MgH4S2Cl2 (C2/m)
functional: HSE
theoretical least direct gap: 4.85 eV
theoretical band gap with spin-orbit coupling: 4.85 eV

MgCo$_{6}$Ge$_{6}$ (#191)
functional: r²SCAN
theoretical band gap: 0.00 eV

Sc$_{3}$Fe$_{4}$Ge$_{4}$ (#71)
functional: r²SCAN
nearest neighbours (Fe–Fe): 2.42 Å
nearest neighbours (Fe–Ge): 2.43 Å
nearest neighbours (Sc–Ge): 2.80 Å

Sr$_{3}$Mn$_{2}$AlO$_{9}$ (#164)
functional: HSE
theoretical band gap: 0.00 eV